First-principles data

* Rb2ZrClI4Br (I4mm): B3PW91 (remark: doubtful: the cell and its end members may not have kept one structure) mixing energy relative to Rb2ZrClBr5 and Rb2ZrClI5 in the I4mm structure -1.141 meV/atom